Compound	Functional	W_sep [J m⁻²]	Shortest interfacial contact distance [Å]	Dipole-induced potential shift at the interface [eV]
Ar(111)/GaSe(0001) (P63/mmc)	r2SCAN+rVV10	0.138	4.05	-0.0920